Migration of the chlorine interstitial in cubic elemental rhodium (Rh) in Fm-3m, no. 225 (at the highest saddle for diffusion in three dimensions, Cl next to 7 Rh) was studied in DFT-r2SCAN (remark: rough, from a coarse k-mesh), where its Ω_rel equals 23.2 Å3.
The reaction [C4H9S]* + HfCl4 → Cl* + [C4H9S]HfCl3 at a full inhibitor layer of butanethiol (bound by BuSH → C4H9S* + H*; 5.1 per nm²) on clean C54-TiSi₂(001) (1.57 nm² cell) was studied in rev-vdW-DF2//r2SCAN+rVV10 (remark: not checked against measurements; a higher saddle may lie on the way; from a constrained structure, not a true saddle; other bonds change too; the slab has a lower form), where its apparent barrier (transition state vs. separated reactants) equals 2.20 eV and its ETS − EIS, with the adsorbed state as initial state (IS) equals 2.56 eV.